| Formula | Space group | Case | Functional | Remark | Result |
|---|---|---|---|---|---|
| Cu at the Rh(111)/N-terminated wurtzite AlN(000-1) coincidence interface | - | most stable site, solute coverage 1 atom per 0.75 nm², 4:3 coincidence cell, 30° rotation, AlN strained -0.1% and -0.1% | r2SCAN meta-GGA | an idealized interface, with no sites tried inside the AlN | distance between the copper solute and its closest rhodium neighbor 2.53 angstrom; distance between the copper solute and its closest nitrogen neighbor 2.79 angstrom; distance between the copper solute and its closest aluminum neighbor 3.19 angstrom; net Bader charge of the Cu solute 0.32 e; m_Hirshfeld of the Cu solute 0.00 μ_B; copper solute atomic volume from Voronoi analysis 13.6 Å³ |
| flat-held layered hexagonal Al0.75Sc0.25N containing P substituents on 4.17% of anion sites | - | cell and ions relaxed to zero stress, single Al36Sc12P2N46 SQS cell | r2SCAN+rVV10 | - | volume per cation 21.94 Å³; c/a lattice parameter ratio 1.269 |
| F/Al(111) at a coverage of 21.8 atoms/nm² | - | recoil ejection of AlF from the surface, 12.74 eV outward recoil normal to the surface applied to all of AlF including shared ligands, one trajectory, 3 Al-Al, 5 Al-F, 1 F-Al bonds to the surface, Al 1.01 Å below the highest atom, A = 0.83 nm², T = 0 K, fragment tracked as kicked atoms plus retained ligands, lost pieces excluded | r2SCAN molecular dynamics | - | normal-component kinetic energy of the leaving fragment at 7.55 fs 10.34 eV; normal-component kinetic energy of the leaving fragment at 16.08 fs 7.33 eV; normal-component kinetic energy of the leaving fragment at 25.89 fs 5.41 eV; normal-component kinetic energy of the leaving fragment at 37.77 fs 3.55 eV; normal-component kinetic energy of the leaving fragment at 51.24 fs 2.22 eV; normal-component kinetic energy of the leaving fragment at 67.04 fs 2.37 eV |
| amorphous 3:2:1 indium-gallium-zinc oxide | - | O atom (bonded to 1 In, 1 Ga and 2 Zn; 3.32 Å from the defect) at interstitial H (charge -1; as H on metal; nearest metals In at 1.8 Å, Ga at 2.5 Å, Zn at 2.7 Å, In at 3.0 Å and Ga at 3.1 Å) | r2SCAN meta-GGA | not checked against measurements; a learned potential made the glass; usually not the lowest form at this charge; without the cell's charged background, about 0.2 eV higher per unit of positive charge; with the core hole its sign may differ | initial-state O 1s core-level binding energy shift relative to the O average in the defect-free film 0.25 eV; initial-state O 1s core-level shift (CLS) from the same atom's binding energy in the pristine structure -0.05 eV |
| surface step Mo(CH3)Cl4* + H* → MoCl4* + CH4* on the (111) face of molybdenum | - | - | RPBE//rev-vdW-DF2 | the path may rise further; a lower minimum lies just before the saddle; only an estimate, as no saddle converged; further bonds break past the saddle | activation energy relative to the separately adsorbed reactants 0.27 eV |
| α-quartz SiO2 | - | substitutional zirconium on the silicon site adjacent to substitutional zirconium on the silicon site (ZrSi–ZrSi), charge -1, spin 1/2, about C1 symmetry, nucleus: Zr with 4 O at 1.97 to 1.99 Å, part of the defect and with the most spin | HSE06 hybrid DFT | hardly checked against measurements for such a metal; a lower, rearranged state exists; much of the isotropic part may be the PAW potential's error; the isotropic part is numerically unsure by about 3 MHz; the orbital term is left out, and may be large; the isotropic part lacks core polarization | a_iso(⁹¹Zr) -184 MHz |
| Hf1 O2 | Pca21 | polar orthorhombic, axes b < c < a, shear on the (001) plane along [100], other stress components relaxed | r2SCAN meta-GGA | - | true shear stress at a shear strain of 1.4% 1.37 GPa; true shear stress at a shear strain of 3.5% 3.33 GPa; true shear stress at a shear strain of 5.2% 4.79 GPa; true shear stress at a shear strain of 6.1% 5.35 GPa; true shear stress at a shear strain of 7% 5.77 GPa; true shear stress at a shear strain of 7.4% 5.85 GPa |
| hydroxylated hexagonal La2O3(0001) (10.0 OH/nm²) | - | Cl atom (in ClF, which has no bond to the surface; bonded to F; accepting an H bond from O) of reacted ClF3 (split into ClF2 (on La) and F (on La)), adsorbed at an areal density of 0.83/nm² | PBEsol ΔSCF on r2SCAN+rVV10 geometries | not checked against measurements; one of several forms of this termination; the surface is metastable, as it has a lower form; other products may be lower; a little less sure, as it converged slowly | EB(Cl 2p3/2) − EB(Cl 2p3/2 of Cl bonded to 3 F in gas-phase ClF3) -7.83 eV |
| regular O atom (as a self-trapping site) near the interface of amorphous HfO2 on amorphous InGaZn4O7 | - | mixed Ga/In/Zn coordination (1/1/1), 2.3 Å inside a-InGaZn4O7 from interface 2 | TASK | one site in one model; shallow levels aren't counted; a stable charge may be missing | only stable charge state within the gap of amorphous InGaZn4O7 0.00 e |
| Al2SbAs | P-4m2 | Si on Al's site, an ordered alloy | r2SCAN+rVV10 | - | Bader charge on Si for defect charge state q = +1 0.64 e |
| intermediate that forms as the OH⁻ ion splits the Ge–O bond of an aqueous Ge(OH)3-OGe(OH)3 cluster used to model GeO2 | - | 4 further explicit waters, etchant at 1 mol/L, associative path; at this point: adduct | B3LYP-D4/C-PCM | - | Ge–O(leaving group) distance 1.906 angstrom |
| amorphous 1:4:1 indium-gallium-zinc oxide | - | Ga atom (with a share of the trapped electrons; neighbours O at 1.86, 1.92 and 1.99 Å; nearest metal Ga at 2.47 Å; 1.73 Å from the defect) at an O vacancy (charge 0; the missing O was bonded to 3 Ga; nearest metals Ga at 1.5 Å, Ga at 1.7 Å, Ga at 2.5 Å, Ga at 3.3 Å and Ga at 3.5 Å) | r2SCAN ΔSCF | not checked against measurements; a learned potential made the glass | ΔEB(Ga 2p) with respect to the pristine-film Ga average -0.41 eV |
| HBr/Si(111)-(2×2) (adatoms plus rest atoms) at 2.0 HBr nm⁻², from the clean surface | - | 1.53 nm² slab cell | rev-vdW-DF2//r2SCAN+rVV10 | a rebuilt layer, which a real surface needn't reach; r2SCAN+rVV10 missed its lab check on level shifts | vacuum potential energy step change from the unmodified surface, relative to the deep-slab potential 0.26 eV |
| amorphous indium gallium zinc oxide (In:Ga:Zn = 1:1:2 in atomic ratio) with interstitial oxygen | - | site hosting a peroxo group at defect charge 0, one O having Ga neighbors at 1.97 and 2.05 Å, its partner Ga at 1.92 Å and Zn at 1.95 Å | HSE06 hybrid DFT | a learned potential made the glass; not checked against measurements, and a related check on crystals missed; a single hole may be bound too weakly; one site in one model; includes a lasting rearrangement of the glass; a lower form of another sort isn't counted | (-/2-) charge transition level below the CBM 1.50 eV; (-/2-) charge transition level above the VBM 1.01 eV |
| the reactant complex of the gas-phase protolysis RuOF4 + HCOOH → RuO(HCOO)F3 + HF | - | singlet | PW6B95-D3(BJ)//ωB97X-D3(BJ) | not checked against measurements | H(298 K) − ΣH(free reactants, 298 K) -54.7 kJ mol⁻¹ |
| amorphous 2:3:1 indium-gallium-zinc oxide | - | O vacancy holding one H (charge 0; as H on metal; the missing O was bonded to 2 In and 2 Ga; nearest metals Ga at 2.0 Å, Ga at 2.0 Å, In at 2.5 Å, In at 2.5 Å and In at 3.5 Å) | HSE06 hybrid DFT | not checked against measurements; a learned potential made the glass; a separate and much higher structure than the next lower charge's | relative energy E_rel (zero at the mean of the two neighboring charge states, positive for a never-stable form) 1.73 eV |
| interstitial H atom in the vicinity of the a-Al2O3/a-Si3N4 interface | - | 1.1 Å deep in the amorphous Si3N4 measured from interface #2, number of bonds: 1 to O for charge +1 e, 1 to Al and 1 to Si for charge -1 e | HSE06 hybrid DFT | one site in one model | M_tot (spin) for charge state -1 0.00 μ_B; shortest bond distance from the H atom, to a neighbouring Al, charge state -1 1.603 angstrom; intrinsic atomic orbital charge, H atom, q = -1 -0.27 e |
| Ta3N5 | Cmcm | interstitial Ag, with the pure elements as reservoirs | rev-vdW-DF2 with HSE06 band edges | a lower state may be missing; not checked against measurements | E_form (EF at midgap) 0.90 eV; stable charge state q at midgap EF 1 e |
| reaction SiH3CH3* → CH3* + SiH3* on Si-terminated TaSi2(10-12) precovered with 7.9 CH3O per nm² | - | slab cell with a surface area of 1.53 nm² | harmonic transition-state theory on optB88-vdW//rev-vdW-DF2 | the same calculation in rev-vdW-DF2 missed its lab check on clean surfaces' barriers; the layer has a lower arrangement that the search missed; the barrier may be too high, as the path starts above the reactants' lowest state; the surface itself rearranges; counts from the reactant's rearranged layer; the top may be too high, as its layer is in a higher form than the reactant's; the search may have missed a lower arrangement of the layer; may include a further rebuilding of the surface | base-10 logarithm of the reaction probability per incident gas molecule at 300 °C, if not blocked by the layer -34.5 |
| amorphous In-Zn oxide (In:Zn = 1:1) | - | O atom (bonded to 2 In and 2 Zn; 3.43 Å from the defect) at an O vacancy (charge +2; the missing O was bonded to 4 In; nearest metals In at 2.3 Å, In at 2.5 Å, In at 2.7 Å, In at 2.8 Å and Zn at 3.1 Å) | r2SCAN meta-GGA | such values missed their lab check; a learned potential made the glass; includes a lasting rearrangement of the glass | nuclear quadrupole coupling constant C_Q of ¹⁷O 4.30 MHz; EFG asymmetry parameter η 0.09 |
| amorphous 2:1:2 indium-gallium-zinc oxide | - | O atom (bonded to 2 Ga and 1 Zn; 2.65 Å from the defect) at an O vacancy holding one H (charge +1; as H on metal; the missing O was bonded to 2 In and 1 Zn; nearest metals In at 2.0 Å, Zn at 2.1 Å, In at 2.1 Å, Zn at 2.9 Å and Ga at 3.6 Å) | LAK on r2SCAN geometries | such values missed their lab check; a learned potential made the glass | nuclear quadrupole coupling constant C_Q of ¹⁷O 5.76 MHz |
| gaseous MnCp(CO)(NH3) | - | name: ammine(carbonyl)(cyclopentadienyl)manganese | ωB97M-V//ωB97X-D3(BJ) | not checked against measurements; a ground state's spin is unsure | vertical ionization energy 5.91 eV; adiabatic ionization potential 5.26 eV |
| Si vacancy decorated with H near the interface of a SiO2 overlayer on the polar faces of 4H-SiC | - | 0.7 Å deep in 4H-SiC, interface 1, Si-face (0001) 4H-SiC/SiO2 | TASK | one site in one model; a metastable level in HSE06; the passivant doesn't stay bonded at the defect; the defect moves or rebonds away from this site; includes a wider rearrangement of the stack; its depth differs with its charge; a broken-symmetry spin state; the same calculation in HSE06 missed its lab check | (+2/+1) charge transition level above the VBM of 4H-SiC 0.16 eV |
| β-Si3N4 | - | interstitial iridium atom (Ir_i), charge +3, atom: Ir with 6 N at 2.27 Å and 6 Si at 2.84 Å, part of the defect | r2SCAN meta-GGA | - | ground-state Bader charge of Ir 0.90 e |
| alpha-GaN | - | substitutional silicon on the gallium site adjacent to interstitial nitrogen (Si_Ga–N_i), charge +1, Cs symmetry, atom: the defect's N, with 1 N, 1 Si and 1 Ga as neighbours | r2SCAN meta-GGA | - | Einstein wavenumber ν̃_E in the stiffest direction with the remaining atoms held fixed 1013 1/cm; Einstein wavenumber along the intermediate principal axis (all other atoms fixed) 755 1/cm; single-atom vibrational frequency in the softest direction with all other atoms frozen 286 1/cm |
| Si2 Ti1 | P6222 | (01-12) face, C40 structure, 15.3 Å slab relaxed in the 1×1 cell, cleaved between atomic planes 0.44 Å apart with 1 Si per cell outermost on one face and 2 Si per cell on the other, face with 1 Si per cell outermost, Ti atom 0.57 Å below the outermost atom | r2SCAN meta-GGA | r2SCAN probably overstates the clean faces' magnetism | out-of-plane displacement Δz from the bulk site (positive outward) 0.00 angstrom; in-plane displacement from the bulk position 0.33 angstrom; Bader effective charge Q 1.11 e; shortest Ti-Si interatomic distance 2.448 angstrom |
| 4H-SiC | P63mc | interstitial rhodium atom (Rh_i), 4H polytype, charge +2, spin 1/2, about Cs symmetry, nucleus: Si with 4 C at 1.85 to 1.94 Å, 2.65 Å from the atom with the most spin | DD-PBE0 on HSE06 geometries | - | net spin within the atom's Voronoi cell 0.006 electrons |
| reaction AlCpCl2* → AlCl2* + (Cp)* on Al-terminated Ni2Al3(10-11) | - | - | rev-vdW-DF2 | this method missed its lab check | activation barrier relative to the adsorbed reactant 0.30 eV; transition-state level on the energy profile, with the gas-phase reactant as zero -2.16 eV |
| bare Ta(110) | - | N atom (in C2H6N; bonded to 2 C, and to 2 Ta of the surface) of the adsorbed product of the step Ti(NMe2)4 → Ti(NMe2)3* + NMe2*, coverage 0.81 per nm² | PBEsol ΔSCF on r2SCAN+rVV10 geometries | its lab check passed, but had no case like this; the product may have lower forms | N 1s binding energy (referenced to the Fermi level, calibrated to one measured line) 398.74 eV |
| amorphous In-Zn oxide (In:Zn = 1:2) | - | O atom (bonded to 4 Zn; 3.60 Å from the defect) at interstitial H (charge +1; as a hydroxyl; nearest metals Zn at 2.4 Å, Zn at 2.4 Å, Zn at 2.5 Å, Zn at 2.6 Å and In at 2.8 Å) | r2SCAN meta-GGA | such values missed their lab check; a learned potential made the glass | nuclear quadrupole coupling constant C_Q of ¹⁷O 2.14 MHz; EFG asymmetry parameter η 0.83 |
| Au | Fm-3m | Li solute | PBEsol on r2SCAN geometries | the same calculation in r2SCAN missed its lab check on differences between solutes | equilibrium vacancy-mechanism diffusion activation energy Q, measured from its lowest-energy site 1.39 eV |
| N(CH3)2-precovered (3.6 nm⁻²), Al-terminated Al3Ta(110) with adsorbed H2 | - | slab cell with a surface area of 1.4 nm² | r2SCAN+rVV10//rev-vdW-DF2 | the same calculation in rev-vdW-DF2 missed its lab check on clean surfaces | adsorption energy (negative values indicate binding) -0.06 eV; adsorption energy difference from the bare surface (positive if weaker) -0.01 eV |